{"compound": "InGaZnO4 (amorphous, low density, 4.75 g/cm³)", "system": "In atom (neighbours O at 2.05, 2.09, 2.10 and 2.11 Å; nearest metal Ga at 2.96 Å; 2.01 Å from the defect) at an O vacancy (charge +1; the missing O was bonded to 3 In; nearest metals In at 1.8 Å, In at 2.0 Å, In at 2.2 Å, Zn at 3.2 Å and Zn at 3.4 Å)", "method": "LAK on r²SCAN geometries", "remark": "not checked against measurements; a learned potential made the glass; the isotropic part lacks core polarization; this form is never the stable one in HSE06", "a_iso(¹¹⁵In) [MHz]": 452, "smallest-magnitude principal value of the ¹¹⁵In hyperfine tensor [MHz]": 412, "¹¹⁵In A-tensor principal value (middle by absolute value) [MHz]": 415, "principal ¹¹⁵In hyperfine coupling constant of greatest magnitude [MHz]": 528}